| Compound | Symmetry | Case | Functional | Remark | net spin moment [Bohr magnetons per atom] |
|---|---|---|---|---|---|
| hexagonal RuCo2Ni (11-20) | P-6m2 | 7.7 Å film | HSE06 hybrid DFT | doubtful: the run may have ended in a false, metastable or unconverged electronic or spin state | 1.58 |
| Zn2Ge3O8 | - | (100) film, about 10 Å thick (on the ordered crystal's own axes), with Cu for the outermost Zn | HSE12s | - | 0.08 |
| trigonal CoPtCu4 (10-10) | P-3m1 | 13.5 Å film | BEEF-vdW | - | 0.27 |
| MnFe2Ni2 | R-3m | (0001) surface, 12.0 Å film | DFT-LDA | - | 1.95 |
| FePd3 | R-3m | (11-20) surface, 5.4 Å film | r2SCAN+rVV10 | - | 1.06 |
| trigonal PbMn2O6 | P-31m | - | DFT (PBEsol) | not the ground state | 0.63 |
| cubic CoPtSi (110) | F-43m | 3.9 Å film | r2SCAN meta-GGA | - | 0.47 |
| monoclinic CuMnBiSe3 (010) | P21/m | 5.9 Å film | HSE06 hybrid DFT | not the ground state | 0.61 |
| ScPd2Cu | - | (100) thin film, about 10 Å thick ({110} on the underlying tetragonal axes), with Mn for the outermost Cu | DFT (PBEsol) | - | 0.42 |
| rhombohedral SrPuO4 (11-20) | R-3m | 7.8 Å film | HSE06 hybrid DFT | - | 0.33 |
| Fe6Co | - | (11-20) film, about 10 Å thick ({321} on the underlying cubic axes), with Al for the outermost Fe | HSE06 hybrid DFT | - | 2.25 |
| Co2Si3 | P-3m1 | (0001) surface, 13.9 Å film | r2SCAN meta-GGA | - | 0.09 |